Computed values

formula & space group & system & functional & remark & isotropic ¹⁷⁷Hf hyperfine coupling a [MHz] & axial ¹⁷⁷Hf hyperfine coupling b (A∥ = a + 2b) [MHz] \\
\hline
monoclinic HfO$_{2}$ & #14 & Ti substituting for Hf, charge -1, spin 1/2, about C1 symmetry, nucleus: Hf with 7 O at 2.04 to 2.29 Å, 3.22 Å from the atom with the most spin & r2SCAN on HSE06 geometries & hardly checked against measurements for such a metal; the isotropic part lacks core polarization & 3.41 & 0.15 \\